Simulation summary

| crystal | space group | case | theory | remark | result |
|---|---|---|---|---|---|
| BaAu2SiSe4 | I222 | - | DFT-HSE06 | - | calculated smallest valence-to-conduction band gap at the same k-point 1.939 eV |
| ZnGa2GeO6 | P-3m1 | nitrogen-for-oxygen substitution (next to 3 Ga), 1 in 24 | r2SCAN+rVV10 | - | net spin magnetization integrated over the cell 1 μ_B; maximum spin magnetic moment on a single atom 0.185 μ_B |
| In6N5As | P31m | neutral arsenic-on-indium antisite defect (site 2 of 3), 36-atom cell | DFT-r2SCAN | - | avg. 1NN radial relaxation around the defect (+ outward, − inward) -0.285 angstrom; max. displacement of host atoms 0.292 angstrom |
| ordered ZrTiGe0.5Si0.5 | P4mm | neutral titanium-on-zirconium antisite defect (next to 1 Ge and 4 Si), 24-atom cell, from the pure elements | optB86b-vdW | doubtful: it includes the strain energy of another functional's geometry | formation enthalpy 0.69 eV |